Within DFT (LDA), GeNbSi2C3Sn (Cm) is found to have a DOS near EF (about ±0.2 eV) of 0.420 states/eV per atom.
Hf2AlC (#166) was studied in PBEsol+SOC, where its DOS near EF (about ±0.2 eV) equals 0.290 states/eV per atom and its mean carrier speed at the Fermi energy equals 5.473 10⁵ m/s.
Within DFT-HSE06, AgGeSb (P63mc) (on the lattice of NaGeSb) is found to have a DOS near EF (about ±0.2 eV) of 0.187 states/eV per atom.
Within DFT (LDA), Mo2Ru3Ir2Rh (#38) is found to have a DOS near EF (about ±0.2 eV) of 0.559 states/eV per atom.
PtAu (P4/nmm) was studied in DFT-r2SCAN, where its DOS near EF (about ±0.2 eV) equals 0.895 states/eV per atom, its mean carrier speed at the Fermi energy equals 4.100 10⁵ m/s, its ħω_p (directional average) equals 5.939 eV, its unscreened plasma energy in the basal plane equals 6.422 eV, its c-axis Drude plasma frequency equals 4.830 eV and its ⟨ρλ⟩ (orientational average) equals 8.611 10⁻¹⁶ Ω m².
BaSrCuAg (#216) was studied in WC, where its DOS near EF (about ±0.2 eV) equals 0.720 states/eV per atom and its mean carrier speed at the Fermi energy equals 5.046 10⁵ m/s.
Within HSE12s, HfZrTa2Ge2 (#107) is found to have a DOS near EF (about ±0.2 eV) of 0.341 states/eV per atom.
Within SCAN, ZrAuCuSn (#47) is found to have a DOS near EF (about ±0.2 eV) of 0.413 states/eV per atom and a mean carrier speed at the Fermi energy of 5.717 10⁵ m/s.